DFT results

Crystal & Case & Method & Remark & O 1s binding energy shift without final-state effects, relative to the O average in the defect-free film [eV] & Initial-state oxygen 1s core-electron binding energy minus that of the same atom without the defect [eV] \\
\hline
InGaZnO4 (amorphous, low density, 4.75 g/cm³) & O atom (bonded to 2 In and 1 Ga; 3.17 Å from the defect) at an O vacancy holding one H (charge +1; as H on metal; the missing O was bonded to 1 In, 2 Ga and 1 Zn; nearest metals Ga at 1.9 Å, Ga at 2.2 Å, In at 2.3 Å, Zn at 2.5 Å and Ga at 3.0 Å) & DFT (r2SCAN) & not checked against measurements; a learned potential made the glass; without the cell's charged background, about 0.2 eV higher per unit of positive charge; with the core hole its sign may differ & 0.32 & 0.17 \\